Simulation summary

Calculations on the reaction of H<sub>2</sub>O with SiH(OH)(SiH<sub>3</sub>)(OSiH<sub>3</sub>) in water to give Si(OH)<sub>2</sub>(SiH<sub>3</sub>)(OSiH<sub>3</sub>) and H<sub>2</sub> (undissociated molecules at 1 mol/L in pure water, no explicit solvent) with r²SCAN-D4/SMD//B3LYP-D4 (remark: checked against only a few measurements) yield a Gibbs energy of reaction at 25 °C of -97.3 kJ/mol. Calculations on the aqueous equilibrium [Zr(OH)(H2O)6]³⁺ + H2O ⇌ [Zr(OH)2(H2O)6]²⁺ + H⁺ with LC-ωPBE-D3(BJ)/SMD//B3LYP-D4 with no outer waters and a literature proton hydration energy (remark: the same calculation in ωB97M-V/SMD missed its lab check; the method's mean absolute error on like measurements is 4.1 log units) yield a pKa at 25 °C of -0.8. With r²SCAN+rVV10, we obtain for the band of the rock of GeH3 bonded to Si (mixed with the motion of the slab's own bonds; 2 modes per cell) at the reacting site after the step GeH4(g) → GeH3* + H* (at two bonded surface atoms (bare Si and bare Si)) on Si(110) slab with H atoms on the remaining surface sites (1.3 nm² cell) (remark: not checked against measurements; this method's intensities are noisy on Si and Ge, and weak ones by twofold or more; the product may have lower forms) an infrared intensity (per cell, field normal to the surface) of 1.5 km/mol. Calculations on the first transition state in the aqueous cleavage of the Si-O bond of Si(CH(CH3)2)(OH)2-OSiH3 (a cluster model of a low-k film or a silane's monolayer) by F⁻ (3 further explicit waters, etchant at 1 mol/L, associative path; at this point: Si-F forms) with B3LYP-D4/C-PCM yield a Si-O distance (bond to the leaving group) of 1.691 Å, a magnitude of the imaginary frequency of 145 cm-1, a Si-F distance (forming bond) of 2.178 Å and an angle between the forming bond and the bond to the leaving group of 172 degrees. With rev-vdW-DF2, we obtain for a surface-bound CN layer on (010)-oriented ScSi with scandium–silicon termination (unit cell with c < a < b) (1.16 nm² cell) a work function (0.9 per nm²) of 3.50 eV, a mean Bader charge per adsorbate (0.9 per nm²) of -0.88 e, a work function (3.4 per nm²) of 5.08 eV, a mean Bader charge per adsorbate (3.4 per nm²) of -0.82 e, a work function (4.3 per nm²) of 5.52 eV and a mean Bader charge per adsorbate (4.3 per nm²) of -0.81 e. Calculations on a Ga atom (bonded to 4 O; 3.24 Å from the defect) at an O vacancy (charge +2; the missing O was bonded to 1 In, 1 Ga and 2 Zn; nearest metals Zn at 2.3 Å, Zn at 2.3 Å, Ga at 2.9 Å, Ga at 3.2 Å and In at 3.7 Å) in amorphous In-Ga-Zn-O (In:Ga:Zn = 4:2:3) with HSE06 on r²SCAN geometries (remark: such values missed their lab check; a learned potential made the glass; includes a lasting rearrangement of the glass) yield a quadrupole coupling C_Q of ⁷¹Ga of 24.4 MHz. Calculations on Mg in an interstitial position in YAl<sub>3</sub>N<sub>4</sub> (Cm) (an ordered alloy, with the pure elements as reservoirs) with r²SCAN with HSE06 band edges (remark: a lower state may be missing; not checked against measurements) yield a formation energy with Fermi level in mid gap of 0.35 eV and a most stable charge with Fermi level in mid gap of 2 e. With PBEsol ΔSCF on r²SCAN geometries, we obtain for a C–H defect pair (C<sub>O</sub>–H<sub>i</sub>) in α-aluminum oxide (charge +1, atom: C with 1 H at 1.08 Å, 1 O at 1.71 Å and 4 Al at 1.99 to 2.22 Å, part of the defect) (remark: such values missed their lab check; less sure, as charge may have moved towards the hole) a core-level C 1s binding-energy shift (relative to C on Al's site at charge +1) of -6.56 eV. With RPBE, we obtain for a 5-atom Pd cluster on bare tetragonal W2N(001), of the β-Mo2N type (lowest form found, unreacted with the surface) (remark: the same calculation in r2SCAN+rVV10 missed its lab check; rests on an intact structure that is metastable against reacting with the surface; the surface is metastable, as it has a lower form) an energy to split into adsorbed clusters of 3 and 2 atoms of 1.77 eV. Calculations on Ga and La co-doped wurtzite AlN (16.7% and 16.7% of cation sites, respectively) (stress-free, one quasi-random Al32Ga8La8N48 cell) with GGA-PBEsol (remark: the same calculation in r2SCAN+rVV10 missed its lab check) yield an electromechanical coupling kt² of 4.0 %. Calculations on the Rh vacancy on Rh/Si-terminated B20 RhSi(100) (ideal cut, lowest-energy termination) with r²SCAN (remark: not checked against measurements) yield a Vineyard attempt frequency (along the slower of two perpendicular surface axes) of 22 THz and a magnitude of the saddle's imaginary frequency (along the slower of two perpendicular surface axes) of 1.7 THz. Calculations on the reaction Ta(N(CH3)2)5* + H* → Ta(N(CH3)2)4* + HN(CH3)2* on Al-terminated Al3Ta(110) with optB88-vdW//rev-vdW-DF2 (remark: the same calculation in rev-vdW-DF2 missed its lab check; the saddle is only one stage's, and another may be higher; a lower minimum lies just before the saddle; DFT didn't follow the whole path) yield an activation barrier from the separately adsorbed reactants of 0.84 eV. Calculations on the reaction BuCCH → C6H9* + H* (by C-H scission; BuCCH = 1-hexyne) on clean Cu(111) (0.88 nm² cell, gas at 10 Pa) with transition-state theory on rev-vdW-DF2//r²SCAN+rVV10 (remark: this method missed its lab check on sticking probabilities) yield a Arrhenius activation energy of the reaction from the adsorbed state (250 °C) of 1.45 eV, a log10 of the rate constant of the reaction from the adsorbed state in s⁻¹ (250 °C) of 0.2, a log10 of the reverse rate constant in s⁻¹ (250 °C) of 3.4 and a log10 of the reaction probability per collision (250 °C) of -4.2. Calculations on the fifth intermediate in the aqueous cleavage of the Si-N bond of Si(NHSiH3)2(NH2)-NH2 (a cluster model of silicon nitride) by water (helped by H3PO4) (3 further explicit waters, etchant at 1 mol/L, associative path; at this point: adduct) with ωB97M-V/SMD//B3LYP-D4 yield a Si-N Wiberg bond order (bond to the leaving group) of 0.46, an intrinsic atomic orbital charge on the central Si of 1.73 e, an intrinsic atomic orbital charge on the leaving N of -0.76 e and a Si-O Wiberg bond order (new bond) of 0.74. Calculations on a polycrystalline fcc Au interconnect line with no liner (trench twice as deep as wide, 295 K, diffuse walls, grains as long as the conductor is wide) with r²SCAN + a Boltzmann-Landauer line model (remark: not checked against measurements; some of the line model's inputs missed their lab checks; the comparison may favor copper; the functionals differ widely on the bulk resistivity; the grain boundaries' resistance may not be converged; the grain boundaries' resistance may depend on the cell) yield a ratio of its resistance to that of a Cu line with a 2 nm liner (10 nm wide trench) of 0.526, a ratio of its resistance to that of a Cu line with a 2 nm liner (20 nm wide trench) of 0.951 and a ratio of its resistance to that of a Cu line with a 2 nm liner (50 nm wide trench) of 1.32. Calculations on an In atom (bonded to 6 O; to 5 O without the defect; 2.76 Å from the defect) at interstitial H (charge -1; as a hydroxyl; nearest metals Zn at 2.3 Å, Zn at 2.5 Å, In at 2.8 Å, In at 2.8 Å and Zn at 2.9 Å) in amorphous In-Ga-Zn-O (In:Ga:Zn = 3:1:2) with HSE06 on r²SCAN geometries (remark: such values missed their lab check, which had only other elements; a learned potential made the glass; it may ionize in a larger cell; metals trap two of the electrons, and in HSE06 such forms are almost never as stable as charge +1) yield a quadrupole coupling C_Q of ¹¹⁵In of -363 MHz. Calculations on an O atom (bonded to 4 Zn at 1.94 to 2.11 Å) in amorphous gallium-zinc oxide (1:1 Ga:Zn) (defect-free, quenched sample 2) with r²SCAN with semicore states (remark: such values missed their lab check; a learned potential made the glass) yield a quadrupole coupling C_Q of ¹⁷O of -2.79 MHz. With HSE06 (partly with r²SCAN force constants) + T-matrix and Boltzmann transport, we obtain for Nb replacing In in indium gallium zinc oxide (R3m) (ordered model, charge +2, no free-carrier scattering, 1e20 defects/cm³) (remark: the same calculation in r2SCAN missed its lab check on dopants that give free carriers; the defect's scattering is probably a little low; the change in the bonds probably reaches beyond the atoms calculated; the real, disordered material conducts heat much less well) a mean phonon-defect scattering rate from the force-constant change alone (0.5 THz) of 0.023 ns⁻¹, a mean phonon-defect scattering rate from the force-constant change alone (1 THz) of 0.33 ns⁻¹, a mean phonon-defect scattering rate from the force-constant change alone (1.5 THz) of 2.7 ns⁻¹, a mean phonon-defect scattering rate from the force-constant change alone (2 THz) of 52 ns⁻¹, a mean phonon-defect scattering rate from the force-constant change alone (3 THz) of 76 ns⁻¹ and a mean phonon-defect scattering rate from the force-constant change alone (4 THz) of 83 ns⁻¹. With rev-vdW-DF2, we obtain for MoO(OH)Cl<sub>2</sub>(ads) → MoO<sub>2</sub>Cl<sub>2</sub>(ads) + H(ads) on the Mo(110) surface a O-H distance in the transition state (breaking bond) of 1.21 Å, a magnitude of the transition state's imaginary frequency (rigid slab) of 1321 cm-1, a net Bader charge on the adsorbate in the transition state of -2.29 e and a zero-point correction to the forward barrier of -0.18 eV. With scalar-relativistic MP2, we obtain for the isolated neutral F–F diatomic system (lowest electronic state found, relative to the separate atoms) (remark: not checked against measurements) an interaction energy (0.3 Å apart) of 862.3 eV, an interaction energy (0.35 Å apart) of 597.2 eV, an interaction energy (0.4 Å apart) of 418.5 eV, an interaction energy (0.5 Å apart) of 211.5 eV, an interaction energy (0.6 Å apart) of 109.3 eV and an interaction energy (0.7 Å apart) of 56.30 eV. With optB88-vdW//r²SCAN+rVV10, we obtain for the reaction [C2H3O2]* + HfCl4 → Cl* + [C2H3O2]HfCl3* at a full inhibitor layer of acetic acid (bound by AcOH → C2H3O2* + ½ H2; 7.4 per nm²) on clean W(110) (1.48 nm² cell) (remark: not checked against measurements; an unconfirmed saddle) a transition-state energy (relative to the separated reactants) of 1.96 eV and an activation barrier (from the adsorbed state) of 2.96 eV. With ωB97M-V//ωB97X-D3(BJ), we obtain for gaseous IrCl2Br (name: bromodichloroiridium) an electronic energy of the singlet relative to the triplet of 0.27 eV and an electronic energy of the quintet relative to the triplet of 0.43 eV. Calculations on a Si atom (bonded to 4 O at 1.55 to 1.76 Å; 2.3 Å from the defect's centre; 0.2 Å into the amorphous Al2O3 from the interface) at an O vacancy with added H (charge +3; 1.9 Å into the amorphous Al2O3 from the interface) in a stack of amorphous Al2O3 on amorphous SiO2 with PBEsol ΔSCF on HSE06 geometries (remark: atoms' shifts narrowly missed their lab check; one small model of the interface; includes a wider rearrangement of the stack; atoms move off their sites; the passivant doesn't stay bonded at the defect; the frozen core made Si's shifts 12% too large in test molecules; includes this model's interface dipole) yield a core-level Si 2p binding-energy shift (relative to the mean line inside the amorphous SiO2 without the defect) of 1.38 eV, an initial-state part of the Si 2p shift (relative to the mean line inside the amorphous SiO2 without the defect) of 1.58 eV and a final-state (screening) part of the Si 2p shift (relative to the mean line inside the amorphous SiO2 without the defect) of -0.20 eV. Calculations on Ru replacing Ta in B-tantala with HSE (remark: less sure for a partly filled d or f shell; the host's gap is unsure) yield a transition level above valence band (0/-1) of 2.35 eV, a transition level below conduction band (0/-1) of 2.41 eV, a transition level above valence band (-1/-2) of 3.06 eV, a transition level below conduction band (-1/-2) of 1.70 eV, a transition level above valence band (-2/-3) of 3.89 eV and a transition level below conduction band (-2/-3) of 0.87 eV.